Computed values

| crystal | symmetry | case | method | remark | substitutional energy [eV] |
|---|---|---|---|---|---|
| BeHg3S4 | P1 | Al substituting for Hg (site 3 of 3), 1 in 12 | PBEsol | doubtful: it relaxed to a cell whose proportions differ from the given one's by over 8% | -1.7 |